DFT results

Crystal & Space group & Method & Remark & Result \\
\hline
Cd1 Fe1 O1 S1 & R3m, #160 & PET-OMat-S (machine-learned potential) & doubtful: it relaxed to a cell whose proportions differ from the given one's by over 8% & volume 15 Å³ per atom \\
Mg3Sn & P63/mmc & PBE & doubtful: it includes the strain energy of another functional's geometry & heat of formation -0.1 eV per atom \\